First-principles data

Crystal & Symmetry & System & lab value & Functional & Remark & Result \\
\hline
ordered Ga$_{0.5}$Al$_{1.5}$O$_3$ & R$\bar{3}$ & R$\bar{3}$-ordered, unlike-pair fraction 12% & - & PBEsol & - & density 4.620 g/cm³; mean distance to the nearest neighbour 1.870 Å; lattice constant a 4.832 Å; lattice constant c 26.30 Å \\
H2CoO2 & P-3m1 & - & - & r²SCAN+rVV10 & - & volume 7.6 Å³/atom \\
L12 PtFe$_3$ & Pm$\bar{3}$m & - & saturation moment per atom = 2.24 μB (Cu3Au type, 0 K, ordered state) & PBEsol & - & net magnetic moment 2.12 μB/atom \\
nickel(II) selenide & P4$_2$/mmc & -1.5% strain applied along the [001] axis & - & LDA+SOC & doubtful: the average over energy may be far from the value at the Fermi level itself, and can even change the other way & density of states within about 0.2 eV of the Fermi level 0.648 states/eV per atom \\